Crystal	Space group	Functional	Result
KTlNiCl<sub>6</sub>	P-31c	r2SCAN+U+rVV10	J<sub>s</sub> 0.095 T
Ti<sub>4</sub>FeRh<sub>3</sub>	P4/mmm	DFT (r2SCAN)	J<sub>s</sub> 0.012 T; spin polarisation P(E<sub>F</sub>) 8 %
WFeRhPt	I-4m2	DFT (r2SCAN)	J<sub>s</sub> 0.54 T; spin polarisation P(E<sub>F</sub>) -21 %
Sc8RhSn2	Immm	DFT (r2SCAN)	J<sub>s</sub> 0.25 T; spin polarisation P(E<sub>F</sub>) 14 %
Ba<sub>2</sub>C	P4/mmm	DFT (r2SCAN)	J<sub>s</sub> 0.044 T; spin polarisation P(E<sub>F</sub>) -15 %
SrCu<sub>3</sub>Pd<sub>4</sub>O<sub>12</sub>	Im-3	r2SCAN+U	J<sub>s</sub> 0.17 T; spin polarisation P(E<sub>F</sub>) 80 %
Co5MnS8	F-43m	DFT (r2SCAN)	J<sub>s</sub> 0.11 T
Cs<sub>2</sub>CaPuCl<sub>6</sub>	Fm-3m	r2SCAN+U	J<sub>s</sub> 0.21 T